DFT results

We ran r²SCAN on Li4MnO3 (I-4m2, no. 119) and found that its density is 2.94 g/cm³ and its cohesive energy is 4.21 eV/atom. We ran r²SCAN on LiGdRh4B4 (F222, no. 22) and found that its density is 7.39 g/cm³, its energy above competing phases is 46 meV/atom, its cohesive energy is 5.81 eV/atom and its states at Fermi level is 0.18 per eV per atom. We ran r2SCAN+rVV10 on SrGaSn (P63/mmc, no. 194) and found that its density is 5.47 g/cm³, its energy above competing phases is -23 meV/atom, its cohesive energy is 3.47 eV/atom and its states at Fermi level is 0.16 per eV per atom. When Cs3NiO4 (I-42m, no. 121) is calculated with r2SCAN+rVV10, the density is 4.64 g/cm³ and the cohesive energy is 3.49 eV/atom. We ran GGA-PBE on BaCaTiO4 (P21/m, no. 11) and found that its density is 3.96 g/cm³, its energy above competing phases is 46 meV/atom and its cohesive energy is 6.09 eV/atom. When LaCu2 (P6/mmm, no. 191) is calculated with r²SCAN, the density is 7.13 g/cm³, the energy above competing phases is -45 meV/atom, the cohesive energy is 4.10 eV/atom and the states at Fermi level is 0.58 per eV per atom. In experiments on AgI (iodargyrite, P63mc), the density is 5.69 g/cm³ (measured specific gravity). In experiments on AgI (phase not stated), the cohesive energy is 108.3 kcal/mol. We ran r²SCAN on AgI (Fm-3m) and found that its density is 6.78 g/cm³, its energy above competing phases is 40 meV/atom and its cohesive energy is 2.33 eV/atom. When Sr2NiSbO6 (I4/m, no. 87) is calculated with r²SCAN, the density is 6.11 g/cm³, the cohesive energy is 4.92 eV/atom and the states at Fermi level is 0.248 per eV per atom. As measured, SrF2 (Fm-3m) has a density of 4.24 g/cm³ (293 K) and a cohesive energy of 368.3 kcal/mol. We ran r2SCAN+rVV10 on cubic SrF2 and found that its density is 4.36 g/cm³ and its cohesive energy is 5.52 eV/atom. We ran r²SCAN on Mn3CuZn (I4mm, no. 107) and found that its density is 7.12 g/cm³, its cohesive energy is 3.10 eV/atom and its states at Fermi level is 0.43 per eV per atom. We ran r²SCAN on LaYNi2C4 (Amm2, no. 38) and found that its density is 6.29 g/cm³, its energy above competing phases is -8 meV/atom, its cohesive energy is 6.37 eV/atom and its states at Fermi level is 0.27 per eV per atom. When NaMn2F6 (Fdd2, no. 43) is calculated with r2SCAN+U, the density is 3.08 g/cm³ and the energy above competing phases is 109 meV/atom. When Ba2SrUO6 (P21/c, no. 14) is calculated with r²SCAN, the density is 6.63 g/cm³, the energy above competing phases is -31 meV/atom and the cohesive energy is 6.18 eV/atom. In experiments on SrGeO3 (triclinic, P-1), the density is 4.47 g/cm³ (direct density measurement). When cubic perovskite SrGeO3 is calculated with r2SCAN+rVV10, the density is 6.34 g/cm³, the energy above competing phases is 42 meV/atom and the cohesive energy is 5.44 eV/atom. In experiments on Cu3SbS3 (skinnerite, monoclinic, P21/c), the density is 5.07 g/cm³ (single crystal). When Cu3SbS3 (R-3, no. 148) is calculated with r²SCAN, the density is 4.87 g/cm³, the energy above competing phases is 103 meV/atom and the cohesive energy is 3.51 eV/atom. We ran r²SCAN on Co3Ni2Be4P (P4mm, no. 99) and found that its density is 6.81 g/cm³, its energy above competing phases is 20 meV/atom, its cohesive energy is 4.61 eV/atom and its states at Fermi level is 0.31 per eV per atom.